N occupying the oxygen site in amorphous 4:2:3 In-Ga-Zn oxide, first shell of the O site before the defect is introduced: Ga at 1.80 Å, Zn at 1.89 Å, In at 2.14 Å by DD-PBE0 (remark: a learned potential made the glass; not checked against measurements, and a related check on crystals missed; one site in one model) → (+1/-1) charge transition level below the CBM 1.27 eV, (+1/-1) charge transition level above the VBM 1.82 eV